Formula & Space group & System & experimental value & Functional & Result \\
\hline
monoclinic Bi2 F7 Rb1 & C2/m, No. 12 & - & - & r²SCAN+rVV10 & ρ 7.24 g/cc; energy relative to competing phases 45 meV/atom; E_coh 3.94 eV atom⁻¹ \\
YWB4 & Pbam & - & - & r²SCAN & ρ 8.25 g/cc; energy relative to competing phases -44 meV/atom; E_coh 6.78 eV atom⁻¹ \\
monoclinic B4 Ir3 La1 Os1 & P2, No. 3 & - & - & GGA-PBE & ρ 13.28 g/cc; energy relative to competing phases 18 meV/atom; E_coh 7.16 eV atom⁻¹; D(EF) 0.33 per eV per atom \\
NiAs-type VP & P6_3/mmc, No. 194 & - & density = 4.7 g/cm³ (NiAs type, 298 K) & r²SCAN & ρ 4.86 g/cc; E_coh 4.95 eV atom⁻¹; D(EF) 0.38 per eV per atom \\
tetragonal Ta1 Te4 & P4/mcc, No. 124 & - & - & r²SCAN+rVV10 & ρ 7.80 g/cc; energy relative to competing phases 17 meV/atom; E_coh 3.95 eV atom⁻¹; D(EF) 0.28 per eV per atom \\
rhombohedral F6 Hf1 Hg2 & R-3, No. 148 & spin-restricted & - & r²SCAN & ρ 7.56 g/cc; E_coh 4.15 eV atom⁻¹ \\
hexagonal B2 Ir2 Mo1 & P6_3/mmc, No. 194 & - & - & r²SCAN & ρ 14.32 g/cc; energy relative to competing phases 261 meV/atom; E_coh 6.58 eV atom⁻¹; D(EF) 0.75 per eV per atom \\
orthorhombic Br4 Pd1 Rb2 & Cmce, No. 64 & - & - & r²SCAN+rVV10 & ρ 4.30 g/cc; energy relative to competing phases 1 meV/atom; E_coh 3.05 eV atom⁻¹ \\
orthorhombic Cd1 H2 O2 & Imm2, No. 44 & - & Cd1 H2 O2 (hexagonal, P-3m1): density = 4.79 g/cm³ & r²SCAN+D4 & ρ 4.84 g/cc; energy relative to competing phases 77 meV/atom \\
cubic Pt1 Yb2 & Pa-3, No. 205 & - & - & GGA-PBE & ρ 10.55 g/cc; energy relative to competing phases 103 meV/atom; E_coh 3.76 eV atom⁻¹; D(EF) 1.80 per eV per atom \\
monoclinic As4 Ba2 Co1 Mn3 & C2/c, No. 15 & - & - & r²SCAN & ρ 5.82 g/cc; E_coh 3.86 eV atom⁻¹; D(EF) 0.045 per eV per atom \\
tetragonal K1 Mg1 P1 & P4/nmm, No. 129 & - & - & GGA-PBE & ρ 2.06 g/cc; energy relative to competing phases -150 meV/atom; E_coh 2.62 eV atom⁻¹ \\
tetragonal Bi2 O4 Pb2 Te1 & I4_1/amd, No. 141 & - & - & r²SCAN+rVV10 & ρ 7.87 g/cc; energy relative to competing phases 79 meV/atom; E_coh 3.86 eV atom⁻¹ \\
Y(NH2)Te & Pnma & - & - & r²SCAN+rVV10 & ρ 4.59 g/cc; energy relative to competing phases -14 meV/atom; E_coh 4.31 eV atom⁻¹ \\
trigonal Co2 O6 Sr1 & P-31m, No. 162 & - & - & r²SCAN & ρ 4.57 g/cc; E_coh 4.57 eV atom⁻¹; D(EF) 0.49 per eV per atom \\
monoclinic K4 S10 Sc5 & C2/m, No. 12 & - & - & r²SCAN & ρ 2.56 g/cc; E_coh 4.76 eV atom⁻¹; D(EF) 0.25 per eV per atom \\
NaOH·2H2O & Pmn21 & - & - & r²SCAN+rVV10 & ρ 1.55 g/cc; energy relative to competing phases 21 meV/atom; E_coh 3.58 eV atom⁻¹ \\
orthorhombic Au1 I1 Te2 & Pmma, No. 51 & - & - & r²SCAN & ρ 7.52 g/cc; energy relative to competing phases 6 meV/atom; E_coh 2.43 eV atom⁻¹; D(EF) 0.09 per eV per atom \\
tetragonal Ba1 F8 Te1 & I-4, No. 82 & - & - & r²SCAN & ρ 4.06 g/cc; energy relative to competing phases 124 meV/atom; E_coh 3.79 eV atom⁻¹ \\
tetragonal As2 Fe1 V3 & P-4m2, No. 115 & - & - & GGA-PBEsol & ρ 7.60 g/cc; D(EF) 1.14 per eV per atom \\
rhombohedral B6 Be2 N6 O1 & R-3m, No. 166 & spin-restricted & - & r²SCAN & ρ 3.26 g/cc; E_coh 6.27 eV atom⁻¹; D(EF) 0.072 per eV per atom \\
rhombohedral Ga1 Mn2 Ni4 Si1 & R-3m, No. 166 & - & - & r²SCAN & ρ 7.88 g/cc; energy relative to competing phases 36 meV/atom; E_coh 4.48 eV atom⁻¹; D(EF) 0.55 per eV per atom \\
Sr3Sm4O9 & C2/m & - & - & r²SCAN & ρ 6.06 g/cc \\
hexagonal Ca1 Cs1 H3 O3 & P6_3/m, No. 176 & - & - & r²SCAN & ρ 3.40 g/cc; energy relative to competing phases -9 meV/atom; E_coh 4.08 eV atom⁻¹ \\
triclinic Cl6 Cs2 In1 Rb1 & P1, No. 1 & - & - & r²SCAN+rVV10 & ρ 3.28 g/cc; E_coh 3.30 eV atom⁻¹ \\
tetragonal Pb4 Sn1 Te5 & I4/mmm, No. 139 & - & - & r²SCAN+rVV10 & ρ 7.80 g/cc; energy relative to competing phases 3 meV/atom; E_coh 3.28 eV atom⁻¹ \\
orthorhombic Lu1 Pb2 & Cmcm, No. 63 & - & - & r²SCAN & ρ 11.89 g/cc; energy relative to competing phases -4 meV/atom; E_coh 3.67 eV atom⁻¹; D(EF) 0.48 per eV per atom \\
Li3BAs2Se8 & I-4 & - & - & r²SCAN & ρ 4.11 g/cc; E_coh 3.01 eV atom⁻¹ \\
cubic Ce3 Cl3 Si1 & Pm-3m, No. 221 & - & - & r²SCAN & ρ 4.53 g/cc; energy relative to competing phases -45 meV/atom; E_coh 4.78 eV atom⁻¹; D(EF) 0.59 per eV per atom \\
trigonal Ag1 Cd2 Ga1 O4 & P-3m1, No. 164 & - & - & r²SCAN & ρ 6.89 g/cc; energy relative to competing phases 204 meV/atom; E_coh 3.54 eV atom⁻¹; D(EF) 0.11 per eV per atom \\
CsRb2As & Fm-3m & - & - & r²SCAN & ρ 4.02 g/cc; energy relative to competing phases 12 meV/atom; E_coh 1.66 eV atom⁻¹ \\
Cs2AsF5 & Cmcm & - & - & r²SCAN & ρ 4.44 g/cc; energy relative to competing phases -41 meV/atom; E_coh 3.77 eV atom⁻¹ \\